Compound & Space group & System & observed & Theory & Calculated energy gap [eV] \\
\hline
Cd1 P2 Si1 & I-42d, tetragonal & - & band gap = 2.2 eV (chalcopyrite, 0 K) & RS-DDH & 1.93 \\
Lu2Pb2O7 & Fd-3m & - & - & DD-RSH-CAM & 3.06 \\
CsYS2O8 & P-3m1 & on the lattice of CsScS2O8 & - & DFT-HSE06 & 7.05 \\
Pb4CdTe3Se2 & C2/m & - & - & DFT-HSE06 & 0.65 \\
Ba2TaNO3 & Cmcm & - & - & OFR2 & 1.04 \\
CdSiPBi & I212121 & -1.2% uniaxial strain along [010] & - & DFT-HSE06 & 0.41 \\
ordered CdSe₀.₂₅S₀.₇₅ & P-43m, cubic & - & - & DFT (LDA) & 0.63 \\
Al3 Nb1 O7 & Cmcm, orthorhombic & - & - & DFT-HSE06 & 2.65 \\